Simulation summary

* O10Ta3V (#6): PBEsol smallest first-neighbour distance of tantalum 1.861 Å, first-shell Ta bond distance (max.) 2.237 Å
* O4TaY (#4): PBE smallest first-neighbour distance of tantalum 1.963 Å, first-shell Ta bond distance (max.) 2.186 Å
* Ta2W3N5 (Cm): r2SCAN smallest first-neighbour distance of tantalum 2.185 Å, first-shell Ta bond distance (max.) 2.219 Å
* TaCu (C2/m): PBEsol smallest first-neighbour distance of tantalum 2.509 Å, first-shell Ta bond distance (max.) 3.087 Å
* N2NbTa (#6): PBE smallest first-neighbour distance of tantalum 2.219 Å, first-shell Ta bond distance (max.) 2.241 Å
* YLuTa2O8 (P2): r2SCAN smallest first-neighbour distance of tantalum 1.872 Å, first-shell Ta bond distance (max.) 2.213 Å
* TaNbO5 (Pm): LDA (remark: doubtful) smallest first-neighbour distance of tantalum 1.905 Å, first-shell Ta bond distance (max.) 2.136 Å
* O5TaV (#11): r2SCAN smallest first-neighbour distance of tantalum 1.858 Å, first-shell Ta bond distance (max.) 2.237 Å